Simulation summary

According to LAK on r²SCAN geometries, a Zn atom (bonded to 4 O; 3.65 Å from the defect) at interstitial H (charge -1; as a hydroxyl; nearest metals Zn at 2.5 Å, Ga at 2.7 Å, Ga at 2.8 Å, Zn at 2.8 Å and In at 2.9 Å) in amorphous phase of InGaZnO4 (3 K/ps quench) (remark: such values missed their lab check; a learned potential made the glass; metals trap two of the electrons, and in HSE06 such forms are almost never as stable as charge +1) has a quadrupole coupling C_Q of ⁶⁷Zn of -11.3 MHz.